Simulation summary

formula & system & method & remark & result \\
\hline
amine-functionalized monoclinic HfO$_{2}$(001) bearing 3.8 bridging NH$_{2}$ and 3.8 bridging OH groups per square nanometer & reaction Mo(CO)6 → Mo(CO)5* + CO, 1.06 nm² slab cell, gas phase at 10 Pa & transition-state theory on ωB97M-V//r²SCAN+rVV10 & r2SCAN+rVV10 missed its lab check on sticking probabilities; the slab has a lower form & log10 of the net rate per site in s⁻¹, ignoring competing reactions (150 °C) -8.0; log10 of the net rate per site in s⁻¹, ignoring competing reactions (250 °C) -6.4; log10 of the net rate per site in s⁻¹, ignoring competing reactions (350 °C) -5.4; log10 of the net rate per site in s⁻¹, ignoring competing reactions (450 °C) -4.6 \\
TiN(111), with a full layer of O in the places of the next N, and H on one O in three, carrying the product of O-H* + MoOF4 → O-MoOF3* + HF & H2 adsorbed, 0.93 nm² cell & r²SCAN+rVV10 & not checked against measurements & molecular adsorption energy (negative if bound) -0.10 eV \\